## Hf3NiC in Cmcm
r2SCAN results
B0: 167 GPa